First-principles data

At the DFT-PBEsol level, Sc4InBiN2 (space group P-6m2) (remark: without LO-TO splitting) shows a highest optical phonon frequency at Γ of 474 cm⁻¹.
According to DFT-r2SCAN, an intermetallic BaSr2Cu(11-20) slab (space group R-3m) (4.3 Å film) has an average nearest-neighbor distance ⟨d_NN⟩ of 3.364 Å, a slab thickness between the outermost nuclei of 2.630 Å and a minimum interatomic distance of 2.990 Å.
According to DFT-HSE06, a neutral oxygen-site vacancy in ruthenium bismuth oxide Ru2BiO6 (space group P-31m) (27-atom cell, from the pure elements) (remark: doubtful: it includes the strain energy of another functional's geometry) has a defect formation enthalpy ΔH_f of 1.52 eV.
At the DFT-r2SCAN level, the (010) surface of hafnium titanium antimonide HfTi2Sb (space group Cmcm) (10.0 Å film) shows a surface formation energy of 1.68 J/m^2.